- NbCo3P2 [Ama2]: r²SCAN+rVV10 formation energy from the elements -0.70 eV per atom
- ScCoNi3As4 (scandium cobalt nickel arsenide) [Pmm2]: r²SCAN+rVV10 volume per atom 14.9 A^3/atom